Computed values

| formula | space group | case | theory | remark | result |
|---|---|---|---|---|---|
| Ni3Ag3Sn2 | Pm | +2.4% biaxial strain in the (001) plane | PBEsol | - | density of states within about 0.2 eV of the Fermi energy 0.493 states/eV per atom |
| InBi₂SbS₆ | - | 2D slab | PBEsol+D3(BJ) | doubtful | ionization energy 6.17 eV |
| hcp Cd | - | (0001) biaxial strain, ε_∥ = +2%, ε_⊥ = 0 | MACE-MPA-0 (machine-learned potential) | - | E_strain 5.871 meV per atom; average in-plane stress (tensile positive) 1.876 GPa |
| Pb₂AlZr | Pmma | - | PBE | - | density of states within about 0.4 eV of the Fermi energy 0.617 states/eV per atom |
| NbSi₄C₅ | P3m1 | - | MACE-MPA-0 (machine-learned potential) | - | G_VRH 103.6 GPa; E_VRH 260.8 GPa; elastic constant C11 356.0 GPa; elastic constant C12 106.7 GPa; elastic constant C13 87.30 GPa; elastic constant C33 349.7 GPa |
| SnSi₃O₈ | Cmmm | - | HSEsol | - | calculated band gap 5.30 eV |
| InScLa₂O₆ | P2₁/c | (001)-plane biaxial strain: +2.4% | PBEsol | - | cell parameter a 5.804 Å; lattice parameter b 5.994 Å; unit cell dimension c 9.835 Å; theoretical density 6.404 g/cm^3; ⟨d_NN⟩ 2.170 Å; minimum first-shell coordination distance d_min of In 2.140 Å |
| PtMnP | P6̄2m | - | PBE | - | atomic volume 14.3 Å^3/atom |
| V2InC | P63/mmc | -1.5% uniaxial strain along [1-100] | PBEsol | - | average transverse strain 0.351 % |
| Pb₃SSe₂ | P3̄m1 | - | PBEsol | - | elastic constant C33 80.30 GPa; elastic constant C44 49.07 GPa; Poisson's ratio (Hill) 0.265; longitudinal sound speed in the polycrystalline material 3.450 km s⁻¹; transverse elastic wave velocity in the polycrystal 1.950 km s⁻¹; Debye temperature Θ_D from the average sound velocity 214.0 K |
| rock-salt InN | Fm-3m | - | PBEsol | - | frequency of the highest optical mode at Γ in the computed cell 478.9 cm⁻¹ |
| YScGaN3 | P3m1 | - | r²SCAN+D3(BJ) | - | softest optical mode frequency at q = 0 (negative if unstable) 95.13 cm⁻¹; mean electronic dielectric constant ε_∞ 8.470; directionally averaged long-wavelength refractive index 2.910 |
| Zn₅S₂Se₂Te | I4̄m2 | - | PET-OMAD-S+D3(BJ) (machine-learned potential) | - | atomic volume 21.4 Å^3/atom |
| Sc₂Cu₂S₃Se | C2 | at 1 gigapascals | PBEsol | - | hole effective mass m_h* harmonically averaged over directions 1.466 m_e |
| AlRhAgPt | Pmmm | - | PBEsol | - | E_form -0.40 eV atom⁻¹ |
| Fe₂SrGe₂O₈ | P3̄ | - | r2SCAN | - | maximum site-projected spin moment 4.050 Bohr magnetons |